DFT results

HSEsol run on Br6CuRb2Sb in I4/m finished: calculated least direct gap = 2.48 eV, density = 4.51 g/cm³
DFT (r2SCAN) run on KTaF6 in Fm-3m finished: calculated least direct gap = 7.26 eV